Calculations on a bilayer of H-MoSTe (S-Mo-Te from the bottom) in AbA CbC stacking (sites lettered from the bottom, anions in capitals) with optB86b-vdW (remark: not checked against measurements; rough, as the gap is nearly or fully closed; sensitive to the choice of valence shells) yield an energy relative to AbA BaB stacking of 24.42 meV per unit cell and an interlayer gap Δz between the interfacial atomic planes of 3.304 Å.